Calculated properties

At the ωB97X-D3(BJ) level, gaseous TiEtCl⁺ (doublet, cation of: chloro(ethyl)titanium) shows a distance between the central Ti atom and a coordinating C atom of 1.992 Å, a R_Ti–Cl of 2.161 Å and a carbon–titanium–chlorine angle of 119 deg. According to PBE0-D3(BJ), gaseous Ti(CH2tBu)(NMe2)3 has a Ti-C bond length (central atom to ligand) of 2.123 Å, a Ti-N bond length (central atom to ligand) of 1.888 Å, an intrinsic atomic orbital (IAO) charge of the central Ti atom of 1.31 e and a q_Bader(Ti), central atom of 2.06 e. According to ωB97X-D3(BJ), gaseous TiEtCl (name: chloro(ethyl)titanium) has a distance between the central Ti atom and a coordinating C atom of 2.099 Å, a R_Ti–Cl of 2.265 Å and a carbon–titanium–chlorine angle of 141 deg. According to ωB97X-D3(BJ), gaseous Ti(CF3)Cl3⁺ (doublet, rearranged, cation of: trichloro(trifluoromethyl)titanium) has a R_Ti–C of 2.259 Å and a Ti-Cl distance (min.) of 2.126 Å. According to ωB97X-D3(BJ), gaseous TiMe3 (name: trimethyltitanium) has a distance between the central Ti atom and a coordinating C atom of 2.091 Å and a C–Ti–C angle of 118 deg. According to PBE0-D3(BJ), gaseous TiMe2 has a Ti-C bond length (central atom to ligand) of 2.095 Å, an intrinsic atomic orbital (IAO) charge of the central Ti atom of 0.90 e and a q_Bader(Ti), central atom of 1.17 e. At the ωB97X-D3(BJ) level, gaseous TiMe4⁻ (doublet, anion of: tetramethyltitanium) shows a distance between the central Ti atom and a coordinating C atom of 2.178 Å, a minimum C-Ti-C angle of 105 deg and a widest C–Ti–C angle of 112 deg. At the ωB97X-D3(BJ) level, the reactant complex of the gas-phase ligand exchange Ti(CH3)Cl3 + BH3 → TiHCl3 + BH2CH3 (singlet) shows an interatomic distance R(Ti-C) for the bond cleaved during the reaction of 2.04 Å, a Ti-C MBO (bond broken on reaction) of 1.20, an interatomic distance R(B-H) for the bond cleaved during the reaction of 1.24 Å, a B-H MBO (bond broken on reaction) of 0.72, a r_Ti–H (bond formed during the reaction) of 2.01 Å and a Mayer bond order (MBO) of the Ti–H bond created during the reaction of 0.24. At the ωB97X-D3(BJ) level, vapor-phase SiH2 insertion into a bond of Ti(CH3)Cl3 producing Ti(SiH2CH3)Cl3 shows a distance in the product between the formerly bonded Ti and C atoms of 3.60 Å, a Mayer bond order between the formerly bonded Ti and C atoms in the product of 0.00, a new Ti–Si bond length in the product of 2.51 Å, a BO_Mayer(Ti–Si) of the new bond in the product of 0.95, a new Si–C bond length in the product of 1.87 Å and a BO_Mayer(Si–C) of the new bond in the product of 1.12. According to ωB97X-D3(BJ), the gas-phase ligand exchange TiCpCl3 + Al(CH3)3 → Ti(CH3)CpCl2 + Al(CH3)2Cl has a d(Ti–C) of the new bond in the first product of 2.06 Å, a Mayer's bond order for the new titanium-carbon bond in the first-listed product of 1.17, a net atomic charge of Ti in the first product by Hirshfeld partitioning of 0.37 e, a length of the newly formed Al–Cl bond in the second product of 2.11 Å, a second-product Mayer bond order for the newly created Al–Cl bond of 1.14 and a Hirshfeld partial charge q(Al) in the second product of 0.58 e. At the ωB97X-D3(BJ) level, gaseous TiEtCl3 (name: trichloro(ethyl)titanium) shows a distance between the central Ti atom and a coordinating C atom of 2.012 Å, a distance between the central Ti atom and a coordinating Cl atom of 2.182 Å, a carbon–titanium–chlorine angle of 104 deg, a minimum Cl-Ti-Cl angle of 114 deg and a widest Cl–Ti–Cl angle of 115 deg. At the ωB97X-D3(BJ) level, gaseous TiCpH⁻ (quartet, anion of: (cyclopentadienyl)hydridotitanium) (remark: a ground state's spin is unsure; more diffuse functions might bind the anion more) shows a distance between the central Ti atom and a coordinating C atom of 2.361 Å, a distance between the central Ti atom and a coordinating H atom of 1.921 Å and a θ(Cp-Ti-H) of 180 deg. At the PBE0-D3(BJ) level, gaseous TiEt(OMe)3 shows a Ti-C bond length (central atom to ligand) of 2.080 Å, a Ti-O bond length (central atom to ligand) of 1.782 Å, an intrinsic atomic orbital (IAO) charge of the central Ti atom of 1.44 e and a q_Bader(Ti), central atom of 2.19 e. At the ωB97X-D3(BJ) level, the transition state of the gas-phase silylation Ti(CH3)Cl3 + SiH4 → Ti(SiH3)Cl3 + CH4 (singlet path) shows a length of the breaking Ti–C bond of 2.23 Å, a Ti-C Mayer bond order (breaking bond) of 0.77, a length of the breaking H–Si bond of 1.77 Å, a H-Si Mayer bond order (breaking bond) of 0.34, a r_Ti–Si (forming bond) of 2.71 Å and a Mayer bond order of the forming Ti-Si bond of 0.58.